Simulation summary

## Y2Si2O7 [Fd-3m], -0.5% strain applied along the [110] axis
mTASK results
remark: doubtful
reciprocal of the direction-averaged inverse hole effective mass: 1.560 m0

## Bi2InS4I [C2/m], +3% biaxial strain in the (001) plane, other dimensions held
r²SCAN results
remark: doubtful
reciprocal of the direction-averaged inverse hole effective mass: 0.908 m0

## C4H4Cl2 [P-1], P = 4.5 GPa
rVV10 results
remark: doubtful
reciprocal of the direction-averaged inverse hole effective mass: 1.770 m0

## ScPO4 [P6222], at the lattice parameters of AlPO4
GGA-PBEsol results
reciprocal of the direction-averaged inverse hole effective mass: 2.758 m0

## sodium tantalum sulfide Na3TaS4 [I-42m]
GGA-PBEsol results
reciprocal of the direction-averaged inverse hole effective mass: 3.459 m0

## C16H6F4N2O2 [P21/c], P = 2 GPa
DFT-LDA results
remark: doubtful
reciprocal of the direction-averaged inverse hole effective mass: 3.683 m0

## Ga2Al3AsSb4 [Cm], -2% uniaxial strain along [010]
mBJ results
reciprocal of the direction-averaged inverse hole effective mass: 0.200 m0

## chalcopyrite MgSiP2, -4.5% axial strain along [110] at fixed cross-section
LAK results
reciprocal of the direction-averaged inverse hole effective mass: 0.436 m0

## Si2C3 [C2/m], -1% strain applied along the [100] axis
PBEsol+D3(BJ) results
reciprocal of the direction-averaged inverse hole effective mass: 0.417 m0
strain energy per atom: 1.337 meV atom⁻¹
longitudinal stress in uniaxial tension (+) or compression (−): -4.411 GPa

## C10H10F6IN2P [C2/m]
rVV10 results
remark: doubtful
reciprocal of the direction-averaged inverse hole effective mass: 1.609 m0

## potassium thallium gold iodide KTlAu2I4 [I222], under biaxial strain of -3.6% in the (010) plane
r²SCAN results
remark: doubtful: two programs disagree under PBEsol
reciprocal of the direction-averaged inverse hole effective mass: 1.818 m0

## C8H8ClNO6 [P-1], P = 6 GPa
DFT-LDA results
reciprocal of the direction-averaged inverse hole effective mass: 3.111 m0

## C4H3F2N [Pbca], P = 2 GPa
DFT-LDA results
reciprocal of the direction-averaged inverse hole effective mass: 1.934 m0

## barium scandium silver oxide Ba2ScAgO4 [P4/mmm]
GGA-PBEsol results
reciprocal of the direction-averaged inverse hole effective mass: 0.868 m0
GH: 35.22 GPa
Hill Young's modulus EH: 93.74 GPa
stiffness matrix element C11: 173.9 GPa
stiffness matrix element C12: 50.79 GPa

## Na2ZnSiS4 [I-4], P = 2 GPa
r²SCAN results
reciprocal of the direction-averaged inverse hole effective mass: 0.728 m0
stiffness matrix element C11: 96.38 GPa
stiffness matrix element C12: 37.45 GPa
stiffness matrix element C13: 41.03 GPa
stiffness matrix element C33: 38.42 GPa

## B2PN [Amm2]
r²SCAN+rVV10 results
reciprocal of the direction-averaged inverse hole effective mass: 0.598 m0
median optical transition energy E_med: 3.935 eV